DFT results

formula & symmetry & system & functional & V_avg (vs. Li, lower cutoff 0.05 V) [V] & specific capacity for lithium down to 0.05 V [mAh/g] & volumetric change when discharged against lithium to a 0.05 V cut-off [%] \\
\hline
Nb2P5 & C2/m & metal: Li, role: anode & r2SCAN & 0.76 & 1180 & 192 \\
Cu₅O₂(PO₄)₂ & P-1 & - & r2SCAN & 1.45 & 1415 & 135 \\
PuNbO₄ & C2/c & - & r2SCAN & 0.52 & 535 & 76 \\
Pa₂VO₆ & C2/c & - & r2SCAN & 0.32 & 528 & 84 \\
ilmenite iron(II) titanate & R-3 & - & r2SCAN+rVV10 & 0.91 & 1060 & 89 \\
LiGaO2 & P41212 & metal: Li, role: anode & r2SCAN & 0.80 & 1233 & 110 \\